Simulation summary

| compound | system | functional | remark | result |
|---|---|---|---|---|
| uncovered, distorted (100) face of TaN in its cubic phase | surface Ta atom (bonded to 5 N, and to Si of the adsorbate; 0.6 Å below the adsorbate-free surface's top heavy atom) beside reacted SiH2Cl2 (split into ClH2Si (on Ta) and Cl (on Ta)), coverage 0.65 per nm² | r²SCAN ΔSCF on r²SCAN+rVV10 geometries | its lab check passed, but had no case like this; the thin slab distorts; the surface is metastable, as it has a lower form; the slab is probably too thin, so it may be 0.4 eV off; its calibration, in a metal, may not carry over; other products may be lower | Ta 4f7/2 core-level binding energy (CLBE, Fermi-level reference, aligned to one measured peak) 23.59 eV |
| clean (110) surface of tantalum | surface Ta atom (bonded to H and 10 Ta; level with the adsorbate-free surface's top heavy atom; one of 2 alike) beside reacted HCl (split into Cl (on Ta) and H (on Ta)), coverage 0.81 per nm² | RPBE ΔSCF on r²SCAN+rVV10 geometries | other products may be lower | Ta 4f7/2 core-level binding energy (CLBE, Fermi-level reference, aligned to one measured peak) 21.90 eV; ΔBE(Ta 4f7/2) vs. the substrate peak 0.33 eV |
| silanol-terminated SiO2 (α-cristobalite, (101) face) with 4.9 single ≡Si–OH sites per nm² | Ta atom (in C6H21HfN3O4Ta; bonded to 4 O, and to 2 O of the surface) of the adsorbed product of the step Ta-O-H* + Hf(NMe2)4 → Ta-O-Hf(NMe2)3* + HNMe2 (earlier: TaCl5 binds at O-H and loses Cl as HCl, then H2O replaces the grafted group's Cl with OH, releasing HCl (four times)), coverage 0.61 per nm² | HSE06 ΔSCF on r²SCAN+rVV10 geometries | its lab check passed, but had no case like this; its calibration, in a metal, may not carry over; the product may have lower forms; less sure, as electrons probably drifted into a level that the hole pulls down; less sure for a transition metal in a compound | Ta 4f7/2 XPS binding energy referred to the vacuum level of the surface before adsorption and calibrated to a single measured peak 31.93 eV |
| Ru(0001) surface with a 1/4 ML p(2×2) oxygen adlayer in hcp hollow sites | Ta atom (bonded to 5 Cl, and to O of the surface) of intact adsorbed TaCl5, coverage 0.99 per nm² | RPBE ΔSCF on r²SCAN+rVV10 geometries | its lab check passed, but had no case like this; its calibration, in a metal, may not carry over; less sure for a transition metal in a compound | Ta 4f7/2 core-level binding energy (CLBE, Fermi-level reference, aligned to one measured peak) 24.48 eV |
| Mo(110), with half a layer of O in threefold hollows (2×1) | Ta atom (in Cl4Ta; bonded to 4 Cl, and to 2 O of the surface) of reacted TaCl5 (split into Cl4Ta (on Mo and O) and Cl (on Mo)), coverage 0.89 per nm² | RPBE ΔSCF on r²SCAN+rVV10 geometries | its lab check passed, but had no case like this; its calibration, in a metal, may not carry over; other products may be lower; less sure for a transition metal in a compound | Ta 4f7/2 core-level binding energy (CLBE, Fermi-level reference, aligned to one measured peak) 24.93 eV |